DFT results

When Zr3AlC2 MAX phase is calculated with OFR2, the density of states within about 0.4 eV of the Fermi level is 0.296 states/eV per atom.
When a neutral Ne interstitial in Ag2ZnSnS2Te2 (Fmm2) (32-atom cell, from the pure elements) is calculated with HSE06 hybrid DFT (remark: doubtful: it includes the strain energy of another functional's geometry), the defect formation energy is 1.02 eV.
When a Ni-for-Co substitution in Sc-Ru-Co compound Sc2Ru3Co (#166) (1 in 4) is calculated with r2SCAN meta-GGA, the density of states within about 0.4 eV of the Fermi level is 0.848 states/eV per atom, the spin polarisation near the Fermi level is -16.79 %, the net spin moment of the cell is 2.797 μB and the largest spin moment on one atom is 1.472 μB.
When a (0 0 1) slab of TiNb4C4 (titanium niobium carbide) (#87) (6.7 Å film) is calculated with vdW-DF3-opt1, the surface energy is 2.05 J/m2.
When a (0001) slab of Sr3MnN3 (strontium manganese nitride) (#176) (7.8 Å film) is calculated with HSE06 hybrid DFT (remark: doubtful), the electron affinity is 2.55 eV.
When a Sn-for-Ga substitution in Sr3Ga3Ge2TaO14 (#150) (1 in 6) is calculated with DFT (PBEsol), the substitution energy is 2.31 eV.
When a (1 0 1) slab of V-Ir compound VIr2 (#141) (3.7 Å film) is calculated with DFT (PBEsol), the work function is 4.80 eV.
We ran HSE06 hybrid DFT on SrCuMnTe3 (P21/m) and found that its computed band gap is 0.00 eV.
When the (001) surface of TaNbGe (Pnma) (16.9 Å film) is calculated with r2SCAN meta-GGA, the surface energy is 2.32 J/m2.
When a film with its surfaces parallel to the (11-20) planes of K2CuCoH6 (potassium copper cobalt hydride) (about 11 Å thick (on the ordered crystal's own axes)) is calculated with MS1, the electron affinity is 1.61 eV.
When the (010) surface of Sr3Au4Al2 (C2/m) (4.6 Å film) is calculated with HSE06 hybrid DFT, the computed band gap is 0.00 eV.
We ran DFT-LDA on CdZn4Se2Te3(11-20) surface (#160) (8.4 Å film) and found that its electron affinity is 3.94 eV.
We ran rVV10 on Al2In13Ga9Se24 (aluminum indium gallium selenide) (#157) (close pair) and found that its interaction energy of the pair (negative for attraction) is 0.177 eV.
When a (100) film of La5Ir2Zn5 (about 12 Å thick (on the ordered crystal's own axes), with Sc for the outermost La) is calculated with DFT (PBEsol), the computed band gap is 0.00 eV.
When a (1 1 0) slab of Mg-Sc-Zn compound Mg2ScZn (#99) (17.8 Å film) is calculated with DFT (PBEsol), the computed band gap is 0.00 eV.
When a neutral vacant Al site (site 3 of 3) in In4Al3Sb7 (indium aluminum antimonide) (#8) (42-atom cell, from the pure elements) is calculated with r2SCAN meta-GGA (remark: doubtful), the defect formation energy is 2.68 eV.
When a (0 1 0) slab of Fe5Si (iron silicide) (#65) (11.8 Å film) is calculated with PBEsol+DMFT, the largest lasting moment of a d shell in the paramagnet is 2.242 μB and the largest instantaneous moment of a d shell is 2.579 μB.
We ran HSE06 hybrid DFT on a Cu-for-Si substitution in andalusite (Al2SiO5) (1 in 4) and found that its lattice constant a is 7.804 Å, its lattice constant b is 7.991 Å, its lattice constant c is 5.594 Å, its mean distance from the doped site to its 4 nearest neighbours is 1.803 Å and its change in volume per atom is 2.049 %.
We ran HISS on the Ca-La-Pd-Cu compound CaLaPdCu (#6) and found that its computed band gap is 0.00 eV.
We ran DFT (PBEsol) on an Y-for-Ta substitution in LaTaO4 (lanthanum tantalum oxide) (#36) (1 in 4) and found that its substitution energy is 2.94 eV.
We ran DFT (PBEsol) on Zr2Ti2MoC4 (zirconium titanium molybdenum carbide) (#8) and found that its volume is 12.2 Å³/atom.
We ran r2SCAN meta-GGA on Cs2I3Br (#8) (remark: doubtful) and found that its mean electron mass is 0.95 m_e.
When a neutral Hf-on-Pd antisite in Hf-Pd-In compound HfPd2In (#123) (32-atom cell) is calculated with DFT (PBEsol), the density of states within about 0.4 eV of the Fermi level is 0.554 states/eV per atom.
When a (0 0 1) slab of RbMnO4 (rubidium manganese oxide) (#62) (11.4 Å film) is calculated with r2SCAN+SOC, the electron affinity is 5.26 eV.
When a neutral Si interstitial in Co3Al3Si (cobalt aluminum silicide) (#166) (28-atom cell) is calculated with r2SCAN meta-GGA (remark: doubtful), the net spin moment of the cell is 6.549 μB.
When SnSe2 (Fdd2) is calculated with r2SCAN0, the computed band gap is 3.24 eV. In experiments on SnSe2 (P-3m1), the band gap is 1.02 eV.
When Ga4AlP4As (#119) is calculated with PET-OMAD-S (machine-learned potential), the volume is 20.7 Å³/atom.
We ran PET-OMat-S (machine-learned potential) on the Mo-Co-Ni compound MoCoNi2 (#139) and found that its shear modulus (Hill average) is 106.2 GPa, its Young's modulus (Hill average) is 275.5 GPa, its elastic constant C11 is 324.1 GPa, its elastic constant C12 is 207.3 GPa, its elastic constant C13 is 161.8 GPa and its elastic constant C33 is 333.7 GPa.
We ran DFT (PBEsol) on NaAg3ZrSe2S2 (#35) and found that its longitudinal speed of sound in a polycrystal is 3.342 km/s, its transverse speed of sound in a polycrystal is 1.628 km/s and its elastic Debye temperature is 185.2 K.
We ran PBEsol+DMFT on the Ni-Cu compound NiCu3 (#123) and found that its largest lasting moment of a d shell in the paramagnet is 0.245 μB and its largest instantaneous moment of a d shell is 0.992 μB.
We ran MACE-MPA-0 (machine-learned potential) on a neutral Ag-on-Au antisite (site 1 of 2) in Ba-Au-Ag compound Ba8Au5Ag (#82) (28-atom cell, from the pure elements) and found that its defect formation energy is 0.98 eV.
We ran HISS on a (0 1 0) slab of Fe-Co-Pt-Ni compound Fe4Co3PtNi2 (#38) (5.4 Å film) and found that its net moment is 2.05 μB/atom.